Calculated properties

r2SCAN meta-GGA gives Ir substituting for Co in CrCoPt2 (P4/mmm) (1 in 8) (remark: doubtful) a lattice constant a of 3.855 Å, a lattice constant c of 3.761 Å, a mean distance from the doped site to its 12 nearest neighbours of 2.715 Å and a change in volume per atom of 0.595 %.
r2SCAN meta-GGA predicts that Ti2CrPt9 (P4/mmm) has a lattice constant a of 3.915 Å and a lattice constant c of 11.75 Å.
r2SCAN meta-GGA gives bismuth substituting for vanadium (Bi_V) in α-V2O5 (Pmmn, orthorhombic) (sublattice concentration 1/8) a lattice constant a of 3.589 Å, a lattice constant b of 11.57 Å, a lattice constant c of 4.509 Å, a mean distance from the doped site to its 5 nearest neighbours of 2.072 Å and a change in volume per atom of 4.897 %.
r2SCAN meta-GGA predicts that germanium substituting for aluminum (Ge_Al) (4-fold site) in orthorhombic Al3ZnPd4La2 (C222, orthorhombic) (sublattice concentration 1/9) has a lattice constant a of 6.136 Å, a lattice constant b of 6.457 Å, a lattice constant c of 9.908 Å, a mean distance from the doped site to its 4 nearest neighbours of 2.574 Å and a change in volume per atom of -0.188 %.